N on O's site next to Y on Hf's site in HfO2 in Pca21 (charge +1, at a 3-fold site of O, C1 symmetry, local vibrational mode: the only one, mainly a stretch of O-N) was studied in PBEsol at r2SCAN's lattice (remark: its lab check passed, but had no case like this), where its harmonic wavenumber equals 1059 cm-1. Within DFT (PBEsol), the band of the C-C stretch of CH3 bonded to C (mixed with the N-C stretch of CH2 bonded to C and N; the 3rd highest in wavenumber of 3 such; 2 modes per cell) at the reacting site after the step Si-H* + Hf(NEtMe)4 → Si-Hf(NEtMe)3* + HNEtMe on Si(100)-(2×1), with one H on each dimer atom (1.2 nm² cell) (remark: the product may have lower forms) is found to have a harmonic wavenumber (intensity-weighted mean) of 883 cm-1. Within DFT (PBEsol), the band of the skeletal bend at CH bonded to two C and Rh (the 2nd highest in wavenumber of 3 such; 2 modes per cell) at the reacting site after the step RuCp2 → Ru(C5H5)* + C5H5* on adsorbate-free Rh(111) (simulation cell of 1.0 nm²) (remark: such values missed their lab check in r2SCAN+rVV10; the product may have lower forms) is found to have a harmonic wavenumber (intensity-weighted mean) of 592 cm-1. Within DFT (PBEsol), the band of the bend of CH bonded to two C and Hf (the 2nd highest in wavenumber of 6 such; one mode per cell) at the reacting site before the step O-Hf(C5H5)(NMe2)(OH)* + H2O → O-Hf(C5H5)(OH)2* + HNMe2 (earlier: HfCp(NMe2)3 binds at O-H and loses NMe2 as HNMe2, then H2O replaces the grafted group's NMe2 with OH, releasing HNMe2) on α-cristobalite SiO2(101) with 4.9 single silanols per nm² (1.6 nm² cell) (remark: such values missed their lab check in r2SCAN+rVV10) is found to have a harmonic wavenumber of 1227 cm-1.